HSE06 predicts that a complex of Cu on the Zn site and Li on the Zn site in wurtzite zinc(II) oxide in P6$_{3}$mc (charge 0, spin 1, about Cs symmetry, nucleus: Zn with 4 O at 1.96 to 1.97 Å, 3.21 Å from the atom with the most spin, mean of 2 alike) (remark: the isotropic part lacks core polarization) has a principal ⁶⁷Zn hyperfine value (smallest in size) of -3.65 MHz, a principal ⁶⁷Zn hyperfine value (middle in size) of -4.44 MHz and a principal ⁶⁷Zn hyperfine value (largest in size) of -5.35 MHz.